a bilayer of α-In2Se3-type In2S3 (fourfold side up) on α-In2Se3-type In2S3 (fourfold side down) in AbBcA BcAaB stacking (sites lettered from the bottom, anions in capitals) was studied in rev-vdW-DF2 (remark: not checked against measurements), where its rigid-layer shear mode frequency equals 16.4 cm^-1 and its rigid-layer breathing mode frequency equals 24.4 cm^-1. an antiparallel bilayer of WSe2 in AbA BaB stacking (sites lettered from the bottom, anions in capitals) was studied in rev-vdW-DF2 (remark: not checked against measurements), where its rigid-layer shear mode frequency equals 15.8 cm^-1 and its rigid-layer breathing mode frequency equals 26.8 cm^-1.